Compound  System  Method  Remark  Result
perovskite SrTiO3 with 6 Ca for Sr and 6 Zr for Ti in 8 formula units  one quasi-random cell, stress-free, space group P1  DFT-PBEsol  not checked against measurements  lowest Γ-point optical phonon frequency (40-atom cell, no LO-TO splitting) 62 cm⁻¹; maximum optical phonon frequency at Γ (40-atom cell, LO–TO splitting neglected) 780 cm⁻¹
perovskite CaTiO3:Bi,Sc (2 Bi_Ca + 2 Sc_Ti per 8 f.u.)  SQS, no configurational averaging, zero stress, space group: P1  DFT-PBEsol  not checked against measurements  lowest Γ-point optical phonon frequency (40-atom cell, no LO-TO splitting) 67 cm⁻¹; maximum optical phonon frequency at Γ (40-atom cell, LO–TO splitting neglected) 771 cm⁻¹
PbTiO3 perovskite  (110) film, -2% epitaxial strain, Pm phase  DFT-PBEsol  not checked against measurements  lowest Γ-point optical phonon frequency (20-atom cell, no LO-TO splitting) 56 cm⁻¹; maximum optical phonon frequency at Γ (20-atom cell, LO–TO splitting neglected) 809 cm⁻¹
anatase TiO2/SnO2 (001) superlattice  sublayers of 5 and 1 cation planes, respectively, stress-free I-4m2 structure  DFT-PBEsol  not checked against measurements  lowest Γ-point optical phonon frequency (36-atom cell, no LO-TO splitting) 50 cm⁻¹; maximum optical phonon frequency at Γ (36-atom cell, LO–TO splitting neglected) 808 cm⁻¹
perovskite CaTiO3:Bi,Sc (1 Bi_Ca + 1 Sc_Ti per 8 f.u.)  SQS, no configurational averaging, zero stress, space group: P1  DFT-PBEsol  not checked against measurements  lowest Γ-point optical phonon frequency (40-atom cell, no LO-TO splitting) 66 cm⁻¹; maximum optical phonon frequency at Γ (40-atom cell, LO–TO splitting neglected) 782 cm⁻¹
perovskite CaTiO3 with 1 Bi for Ca and 1 K for Ca in 8 formula units  lowest arrangement found, stress-free, space group Pm  DFT-PBEsol  not checked against measurements; functionals give different space groups  lowest Γ-point optical phonon frequency (40-atom cell, no LO-TO splitting) 44 cm⁻¹; maximum optical phonon frequency at Γ (40-atom cell, LO–TO splitting neglected) 817 cm⁻¹
perovskite BaTiO3 supercell of 8 formula units with 1 Ti replaced by Ga and another 1 by Ta  lowest-energy configuration found, relaxed to zero stress, space group Cm  DFT-PBEsol  not checked against measurements  lowest Γ-point optical phonon frequency (40-atom cell, no LO-TO splitting) 97 cm⁻¹; maximum optical phonon frequency at Γ (40-atom cell, LO–TO splitting neglected) 805 cm⁻¹
perovskite-type BaTiO3 incorporating 1 Al on the Ti sublattice and 1 H in the interstices per 8 formula units  energetically preferred among sampled configurations, mechanically free, P1 structure  DFT-PBEsol  not checked against measurements  lowest Γ-point optical phonon frequency (41-atom cell, no LO-TO splitting) 81 cm⁻¹; maximum optical phonon frequency at Γ (41-atom cell, LO–TO splitting neglected) 3388 cm⁻¹
perovskite-phase BaZrO3 with 2 nitrogen substituted for oxygen and 1 oxygen vacancy for every 8 formula units  configuration: lowest-energy found, stress: none, space group: Pm  DFT-PBEsol  not checked against measurements; its symmetry isn't settled; a negative frequency is imaginary  lowest Γ-point optical phonon frequency (39-atom cell, no LO-TO splitting) -23 cm⁻¹; maximum optical phonon frequency at Γ (39-atom cell, LO–TO splitting neglected) 928 cm⁻¹